Computed values

Q: What does r2SCAN meta-GGA give for AlYSi (#109)?
A: The V_zz(Si) is -0.21 ×10²¹ V/m² and the Si-site field-gradient asymmetry parameter is 0.13.

Q: What does r2SCAN meta-GGA give for YNi5Si3 (Pnma)?
A: The second-order elastic constant C44 is 114 GPa, the second-order elastic constant C55 is 72.0 GPa and the second-order elastic constant C66 is 66.4 GPa.

Task: estimate the r2SCAN meta-GGA result for AuV4C2Sb (#187).
Answer: V–C nearest-neighbor distance 2.03 angstrom, V–Sb nearest-neighbor distance 2.80 angstrom and V–Au nearest-neighbor distance 2.81 angstrom

Task: estimate the r2SCAN meta-GGA result for Ag8Pt (#139).
Answer: shear modulus 35.6 GPa, Young modulus 96.9 GPa, lateral contraction ratio ν 0.36, ρ_calc 11.5 g/cm³, inverse volume compressibility 117 GPa and universal elastic anisotropy index 1.2

Q: What does r2SCAN meta-GGA give for HoIr (Pm-3m)?
A: The wavelength at the reflectance minimum is 460 nm and the reflectance at the dip is 29 %.

Q: What does r2SCAN meta-GGA give for ZnPt4Sc5 (#123)?
A: The Fermi-level density of states g(E_F) in the presence of SOC is 0.44 per eV per atom and the SOC-corrected cohesive energy is 5.33 eV per atom.

Q: What does r2SCAN meta-GGA give for ReCuF6 (#9)?
A: The n-type DOS effective mass is 14 m_0, the CB effective density of states at 300 K is 1.4e+21 cm⁻³, the ΔE to next CB (same spin) is 0.00 eV, the spin splitting between the conduction band edges is 1.72 eV, the effective mass of holes is 6.2 m_0 and the hole density-of-states effective mass is 5.4 m_0.

Q: What does r²SCAN+rVV10 give for CaSrS2 (#129)?
A: The Ca–S nearest-neighbor distance is 2.80 angstrom and the Sr–S nearest-neighbor distance is 2.93 angstrom.

Q: What does r2SCAN meta-GGA give for MnZrSb2 (#12)?
A: The net spin moment is 0.00 μ_B/atom.

Q: What does r²SCAN+rVV10 give for C8H20Br2CoN4O4 (#14)?
A: The average volume of nitrogen atoms by Bader partitioning is 12.3 Å³, the average volume of hydrogen atoms by Bader partitioning is 5.6 Å³, the average volume of cobalt atoms by Bader partitioning is 10.3 Å³, the average volume of carbon atoms by Bader partitioning is 9.9 Å³, the average volume of oxygen atoms by Bader partitioning is 15.8 Å³ and the average volume of bromine atoms by Bader partitioning is 37.9 Å³.

Q: What does r2SCAN meta-GGA give for K4Au8Ga (C2/m)?
A: The volume is 25.1 A^3/atom.

Q: What does r2SCAN meta-GGA give for Mn3Se4 (P-1)?
A: The orbital-resolved DOS at E_F for Mn 3d (eV⁻¹ per Mn atom) is 0.081 and the orbital-resolved DOS at E_F for Se 4p (eV⁻¹ per Se atom) is 0.13.